Aluminum on the manganese site in potassium manganese hydride K2MnH6 (Fm-3m, cubic) (1 in 4) was studied in PBEsol, where its theoretical widest band gap in the vicinity of the Fermi level equals 1.359 eV and its theoretical E_LUMO − E_HOMO equals 0.000 eV.

Mg substituting for Zn (site 6 of 6) in CuZn3InS5 (P1) (1 in 12) was studied in DD-r2SCANH, where its theoretical widest band gap in the vicinity of the Fermi level equals 2.566 eV and its theoretical E_LUMO − E_HOMO equals 2.566 eV.

Within HSE06, chlorine on the oxygen site in AlB2LuO6 (R-3, rhombohedral) (1 in 24) is found to have a theoretical widest band gap in the vicinity of the Fermi level of 3.919 eV, a theoretical E_LUMO − E_HOMO of 2.677 eV, a cell spin magnetic moment of 1 μB and a maximum local spin moment of 0.178 μB.

Neutral interstitial tellurium in magnesium cadmium mercury telluride Mg2CdHg4Te7 (Cm, monoclinic) (42-atom cell) was studied in B3LYP, where its theoretical widest band gap in the vicinity of the Fermi level equals 0.981 eV and its theoretical E_LUMO − E_HOMO equals 0.981 eV.

β-yttrium disilicate (C2/m, monoclinic) was studied in HSEsol, where its theoretical widest band gap in the vicinity of the Fermi level equals 6.566 eV and its theoretical E_LUMO − E_HOMO equals 6.566 eV.

Within PBEsol, Br substituting for Cl in trigonal Na3InCl6 (P-31c) (1 in 24) is found to have a theoretical widest band gap in the vicinity of the Fermi level of 3.590 eV and a theoretical E_LUMO − E_HOMO of 3.590 eV.

Within HSE06, selenium on the arsenic site in rubidium sodium platinum arsenide RbNaPtAs2 (Cmcm, orthorhombic) (1 in 16) is found to have a theoretical widest band gap in the vicinity of the Fermi level of 0.555 eV and a theoretical E_LUMO − E_HOMO of 0.000 eV.

Within HSE06, Cd2SeTe3Zn2 (P-4m2, tetragonal) is found to have a theoretical widest band gap in the vicinity of the Fermi level of 1.639 eV and a theoretical E_LUMO − E_HOMO of 1.639 eV.